Simulation summary

La4O9Y2 (space group C2/m), biaxially strained by -0.75% in the (100) plane by r2SCAN meta-GGA => electron effective mass m* 1.24 m_0
ordered In0.5Al0.5P0.5As0.5 (space group R3m) by HSE06@PBE => theoretical min. direct gap 1.506 eV
CoGe2Mn2Ni (space group P-6m2), biaxially strained by -1% in the (0001) plane by DFT (PBEsol) => lattice parameter a 3.985 Å, c-axis length 5.126 Å, ρ_calc 8.778 g/cc, average distance from each atom to its closest neighbor 2.383 Å, shortest center-to-vertex distance in the Mn coordination polyhedron 2.546 Å, distance from Mn to its farthest first-shell neighbor 2.638 Å
MoReS2Te2 (space group P3m1), biaxially strained by +0.5% in the (0001) plane by PBE+D3(BJ) => DOS within ~0.4 eV of EF 0.467 states/eV per atom, strain energy Es 0.511 meV atom⁻¹, average in-plane stress (σxx + σyy)/2 (tensile > 0) 0.764 GPa